DFT results

With r²SCAN, we obtain for Sr₄Pt₂Pd (No. 166) a density of states within about 0.4 eV of the Fermi energy of 0.306 states/eV per atom, a modulus of rigidity (Hill average) of 20.40 GPa, a Hill Young's modulus EH of 53.16 GPa, a single-crystal elastic constant C11 of 71.19 GPa, a single-crystal elastic constant C12 of 31.02 GPa and a single-crystal elastic constant C13 of 34.00 GPa.

Calculations on the (11-20) surface of BeZnTe2 (P3m1) (4.1 Å film) with HSE12s yield an electron affinity χ of 2.69 eV.

Calculations on Ti₆N (No. 162) with BEEF-vdW yield a ΔEf of -0.51 eV atom⁻¹.

Calculations on a neutral Sb vacancy (VSb) in Zr₂Ni₄GaSb (No. 164) (32-atom supercell) with PBEsol+DMFT yield a largest persistent d-electron local moment in the paramagnet of 0.073 μB and a max. d-shell μ_inst of 1.026 μB.

With PET-MAD-S 1.6+D3(BJ) (machine-learned potential), we obtain for TaTe3 (P21/m) a frequency of the lowest Γ-point optical mode (negative values denote imaginary frequencies) of 40.24 cm^-1.

With BEEF-vdW, we obtain for U₂Ni₂Sn(100) (No. 127) (t_film = 13.3 Å) a net magnetic moment μ of 0.47 μB/atom.

With TM, we obtain for Pb substituting for Ge in Ti5Ge3 (P63/mcm) (1 in 12) (remark: doubtful: it includes the strain energy of another functional's geometry) a substitution energy of 2.38 eV.

With PBEsol, we obtain for a (010)-oriented film of ordered InP₀.₈Sb₀.₂ (thickness ≈ 11 Å, indexed as {110} in the underlying cubic cell, As substituted for the outermost P) an electron affinity χ of 4.12 eV.